At the DFT-LDA level, Tl3VO4 (space group I-43m) shows a V/N of 17.6 Å^3/atom.